With vdW-DF2, we obtain for TaCo4Al5 (P4/mmm) a formation energy per atom of -0.54 eV atom⁻¹.
With DFT-HSE06, we obtain for cubic perovskite BaMoO3 a formation energy per atom of -2.34 eV atom⁻¹. Experiment gives it a formation enthalpy of -289 kcal/mol (298 K).
With SOGGA, we obtain for Sc4AsTe2Se (I4/mmm) a formation energy per atom of -1.30 eV atom⁻¹.
With RPA@r²SCAN, we obtain for SrP2 (P21/m) (remark: doubtful: it includes the strain energy of another functional's geometry) a formation energy per atom of -0.81 eV atom⁻¹.
Calculations on La2Sc4Bi2S (Cm) with DFT-r2SCAN yield a formation energy per atom of -0.86 eV atom⁻¹.
With DFT-r2SCAN, we obtain for Hf2Ni4ZnGa (P312) a formation energy per atom of -0.53 eV atom⁻¹.
With DFT-r2SCAN, we obtain for BiO2 (P42/mnm) (starting space group Imma) a formation energy per atom of -1.04 eV atom⁻¹.
Calculations on ZrSSe (Pmn21) with r²SCAN+rVV10 yield a formation energy per atom of -1.72 eV atom⁻¹.